Calculated properties

r2SCAN meta-GGA run on amorphous InGaZnO4 (cooled at 270 K/ps), H atom (neighbours In at 1.92 Å (which has 3 O), In at 1.93 Å (4 O); nearest O at 2.59 and 2.63 Å) at an O vacancy holding one H (charge 0; as H on metal; the missing O was bonded to 2 In and 1 Zn; nearest metals In at 1.8 Å, In at 2.0 Å, In at 2.6 Å, Ga at 3.2 Å and Ga at 3.3 Å) (remark: a learned potential made the glass; this form is never the stable one in HSE06) finished: s contribution to the local spin moment in the PAW sphere = 0.017 electrons